Calculated properties

When the reaction SiH3CH3* → CH3* + SiH3* on Co/Si-terminated CoSi(100) precovered with 6.8 CH3 per nm² (slab cell with a surface area of 1.17 nm²) is calculated with harmonic transition-state theory on rev-vdW-DF2 (remark: this method missed its lab check on clean surfaces' barriers; the layer rearranges into a higher form than its reference, and a lower one may exist), the log10 k_fwd (s⁻¹) at 200 °C is -2.1, the log10 k_fwd (s⁻¹) at 300 °C is 0.4, the log10 k_fwd (s⁻¹) at 400 °C is 2.2, the log10 of the backward rate constant in site⁻¹ s⁻¹ at 300 °C and unit coverages is 5.2 and the log10 of the probability of reaction per impinging gas molecule at 300 °C, provided the layer does not block it is -13.5.

We ran harmonic transition-state theory on RPBE//rev-vdW-DF2 on the reaction Sc(Me-amd)3* → Sc(Me-amd)2* + Me-amd* on Al/Sc-terminated Al3Sc(111) precovered with 10.3 Sc per nm² (2.03 nm² cell, Me-amd: N,N'-dimethylacetamidinate) (remark: the surface itself rearranges; the program warned about an electronic state; may be too fast, as any rise to the separated fragments isn't counted) and found that its log10 k_fwd (s⁻¹) at 200 °C is 8.7, its log10 k_fwd (s⁻¹) at 300 °C is 9.4, its log10 k_fwd (s⁻¹) at 400 °C is 10.0 and its reactive sticking coefficient at 300 °C (log10) is 0.0.

When the reaction SiC(CH3)(CHC(CH3)(O))(O)* → acac* + Si* on Rh(100) (acac: acetylacetonate) is calculated with harmonic transition-state theory on r2SCAN+rVV10//rev-vdW-DF2 (remark: the same calculation in rev-vdW-DF2 missed its lab check on barriers), the log10 k_fwd (s⁻¹) at 200 °C is 11.4, the log10 k_fwd (s⁻¹) at 300 °C is 11.7, the log10 k_fwd (s⁻¹) at 400 °C is 11.8 and the log10 of the backward rate constant in site⁻¹ s⁻¹ at 300 °C and unit coverages is -1.1.

We ran harmonic transition-state theory on rev-vdW-DF2 on the reaction cyclo[CH(O)CH2CH2CHCHCH2CH2CH]* + O* → cyclo[C(O)CH2CH2CHCHCH2CH2CH]* + OH* on Pt(111) (remark: this method missed its lab check on barriers) and found that its base-10 logarithm of the per-site forward rate constant in s⁻¹ at 200 °C and unit coverages is -1.9, its base-10 logarithm of the per-site forward rate constant in s⁻¹ at 300 °C and unit coverages is 0.8, its base-10 logarithm of the per-site forward rate constant in s⁻¹ at 400 °C and unit coverages is 2.7 and its log10 of the backward rate constant in site⁻¹ s⁻¹ at 300 °C and unit coverages is -7.0.